DFT results

DFT (r2SCAN) run on wurtzite GaN in P63mc, Sc on Ga's site next to interstitial N, net spin 1 μB at charge 0 and 0 μB at charge -1 (remark: such barriers missed their lab check, and real ones can be far lower) finished: classical capture barrier from the configuration-coordinate curves (electron capture at charge 0) = 0.08 eV, Marcus capture barrier (electron capture at charge 0) = 0.04 eV, classical capture barrier from the configuration-coordinate curves (hole capture at charge -1) = 0.68 eV, Marcus capture barrier (hole capture at charge -1) = 0.27 eV